DFT results

Calculations on CsGaC9Te2 (space group C2/m) with r2SCAN+rVV10 yield a mass density of 3.88 g/cm³, a signed distance to the hull of all other phases (positive above) of 37 meV/atom, a crystal binding energy relative to isolated atoms of 6.25 eV per atom and an electronic DOS g(EF) of 0.02 per eV per atom.
Calculations on TaNb3C4 (tantalum niobium carbide) (space group Cmmm) with DFT-r2SCAN yield a mass density of 9.39 g/cm³, a signed distance to the hull of all other phases (positive above) of 13 meV/atom, a crystal binding energy relative to isolated atoms of 7.87 eV per atom and an electronic DOS g(EF) of 0.33 per eV per atom.